First-principles data

ordered AlP$_{0.5}$As$_{0.5}$ in P3m1 by GFN1-xTB (tight binding) -> G$_{Hill}$ 32.98 GPa, polycrystalline Young's modulus (Hill) 85.26 GPa, single-crystal elastic constant C11 116.9 GPa, single-crystal elastic constant C12 51.93 GPa, single-crystal elastic constant C13 35.61 GPa, single-crystal elastic constant C33 137.2 GPa
Ba$_3$ZrNb$_2$O$_9$ in P$\bar{3}$m1 by MACE-MPA-0 (machine-learned potential) -> G$_{Hill}$ 72.21 GPa, polycrystalline Young's modulus (Hill) 186.7 GPa, single-crystal elastic constant C11 242.4 GPa, single-crystal elastic constant C12 99.59 GPa, single-crystal elastic constant C13 109.6 GPa, single-crystal elastic constant C33 231.8 GPa
cubic perovskite PbZrO$_3$ by PET-OMat-S (machine-learned potential) -> G$_{Hill}$ 77.78 GPa, polycrystalline Young's modulus (Hill) 199.9 GPa, single-crystal elastic constant C11 292.9 GPa, single-crystal elastic constant C12 86.41 GPa, single-crystal elastic constant C44 64.27 GPa [experiment: C11 = 212 GPa (cubic perovskite, single crystal, paraelectric phase, 151 K above Tc, slightly clamped, Brillouin light scattering), C44 = 71.3 GPa (cubic perovskite, single crystal, paraelectric phase, about 151 K above the antiferroelectric transition, Brillouin light scattering)]
Cd$_2$BiAsS$_6$ in P$\bar{3}$1c by PET-MAD-S 1.6 (machine-learned potential) -> G$_{Hill}$ 16.07 GPa, polycrystalline Young's modulus (Hill) 43.06 GPa, highest zone-center phonon frequency of the computed cell 334.8 cm⁻¹, total energy with respect to the P$\bar{3}$1m configuration with 67% unlike-atom pairs -8.603 meV per atom, Poisson's ratio (Voigt–Reuss–Hill average) 0.340, polycrystalline longitudinal sound velocity 3.782 km s⁻¹